First-principles data

r²SCAN with HSE06 band edges predicts that Ba on Cs's site in Cs3LiTi7O16 (P1) (site 1a at 0.69 0.32 1.02, in the growth that favours it most) (remark: further charges may be stable) has a defect formation energy at the valence band maximum (q = +1) of -2.95 eV and a defect formation energy at the valence band maximum (q = 0) of 0.92 eV.